Calculated properties

lead magnesium bromide PbMg3Br8 (space group No. 166) by r2SCAN shifted to the HSE06 gap + spin-orbit coupling -> refractive index in the long-wavelength limit 1.96, ε_inf 3.84, RI at 589 nm 2.02, optical anisotropy Δn in the long-wavelength limit 0.073, Δn at 589 nm 0.085, Abbe coefficient 20
GdNaO8Se2 (space group No. 2) by r2SCAN shifted to the HSE06 gap -> refractive index in the long-wavelength limit 1.75, ε_inf 3.07, RI at 589 nm 1.77, optical anisotropy Δn in the long-wavelength limit 0.056, Δn at 589 nm 0.059, Abbe coefficient 52
rubidium yttrium scandium sulfide Rb3Y2ScS6 (space group No. 12) by r2SCAN+rVV10 shifted to the HSE06 gap -> refractive index in the long-wavelength limit 2.18, ε_inf 4.73, RI at 589 nm 2.28, optical anisotropy Δn in the long-wavelength limit 0.089, Δn at 589 nm 0.115, Abbe coefficient 14
CoLa2O12Sr2W2 (space group No. 166) by r2SCAN+U shifted to the HSE06 gap -> refractive index in the long-wavelength limit 2.20, ε_inf 4.83, RI at 589 nm 2.27, optical anisotropy Δn in the long-wavelength limit 0.071, Δn at 589 nm 0.086, Abbe coefficient 20
BaCaHgSb2 (space group Cmc21) by r2SCAN+rVV10 shifted to the HSE06 gap -> refractive index in the long-wavelength limit 3.55, ε_inf 12.6, RI at 589 nm 4.64, optical anisotropy Δn in the long-wavelength limit 0.090, Δn at 589 nm 0.106, optical absorption edge at 1 μm⁻¹ (direct transitions only) 0.86 eV
Bi4SiTe7 (space group P-3m1) by r2SCAN+rVV10 shifted to the HSE06 gap -> refractive index in the long-wavelength limit 5.44, ε_inf 29.6, RI at 589 nm 6.12, optical anisotropy Δn in the long-wavelength limit 0.252, Δn at 589 nm 0.160, optical absorption edge at 1 μm⁻¹ (direct transitions only) 1.03 eV
Mg4Sb2O9 (space group P-3c1) by r2SCAN shifted to the HSE06 gap -> refractive index in the long-wavelength limit 1.81, ε_inf 3.27, RI at 589 nm 1.84, optical anisotropy Δn in the long-wavelength limit 0.026, Δn at 589 nm 0.028, Abbe coefficient 44
C12H8Br2N2O2Os (space group No. 7) by r2SCAN+rVV10 shifted to the HSE06 gap -> refractive index in the long-wavelength limit 1.93, ε_inf 3.71, RI at 589 nm 2.01, optical anisotropy Δn in the long-wavelength limit 0.161, Δn at 589 nm 0.191, Abbe coefficient 12
Tl2PbUSe4 (space group P2/m) by r2SCAN+rVV10 shifted to the HSE06 gap -> refractive index in the long-wavelength limit 2.91, ε_inf 8.45, RI at 589 nm 3.27, optical anisotropy Δn in the long-wavelength limit 0.046, Δn at 589 nm 0.134, optical absorption edge at 1 μm⁻¹ (direct transitions only) 1.98 eV
thallium cadmium neptunium oxide Tl3CdNp2O9 (space group No. 164) by r2SCAN shifted to the HSE06 gap -> refractive index in the long-wavelength limit 2.47, ε_inf 6.09, RI at 589 nm 2.65, optical anisotropy Δn in the long-wavelength limit 0.022, Δn at 589 nm 0.053, optical absorption edge at 1 μm⁻¹ (direct transitions only) 1.88 eV
C12H17BrO2 (space group No. 2) by r2SCAN+rVV10 shifted to the HSE06 gap -> refractive index in the long-wavelength limit 1.66, ε_inf 2.76, RI at 589 nm 1.68, optical anisotropy Δn in the long-wavelength limit 0.093, Δn at 589 nm 0.101, Abbe coefficient 50
K2CoPt2S4 (space group C2/m) by r2SCAN shifted to the HSE06 gap -> refractive index in the long-wavelength limit 2.47, ε_inf 6.10, RI at 589 nm 2.82, optical anisotropy Δn in the long-wavelength limit 0.275, Δn at 589 nm 0.454, optical absorption edge at 1 μm⁻¹ (direct transitions only) 2.19 eV
Ba2OTe (space group No. 129) by r2SCAN+rVV10 shifted to the HSE06 gap -> refractive index in the long-wavelength limit 2.21, ε_inf 4.87, RI at 589 nm 2.34, optical anisotropy Δn in the long-wavelength limit 0.053, Δn at 589 nm 0.089, optical absorption edge at 1 μm⁻¹ (direct transitions only) 2.84 eV
cesium zinc indium chloride CsZnInCl4 (space group No. 11) by r2SCAN+rVV10 shifted to the HSE06 gap -> refractive index in the long-wavelength limit 1.86, ε_inf 3.47, RI at 589 nm 1.92, optical anisotropy Δn in the long-wavelength limit 0.037, Δn at 589 nm 0.047, Abbe coefficient 19
mercury phosphide HgP2 (space group No. 14) by r2SCAN shifted to the HSE06 gap -> refractive index in the long-wavelength limit 3.44, ε_inf 11.9, RI at 589 nm 3.73, optical anisotropy Δn in the long-wavelength limit 0.461, Δn at 589 nm 0.727, optical absorption edge at 1 μm⁻¹ (direct transitions only) 0.88 eV
CaNO2Pa (space group No. 140) by r2SCAN shifted to the HSE06 gap -> refractive index in the long-wavelength limit 2.17, ε_inf 4.72, RI at 589 nm 2.23, optical anisotropy Δn in the long-wavelength limit 0.296, Δn at 589 nm 0.325, Abbe coefficient 28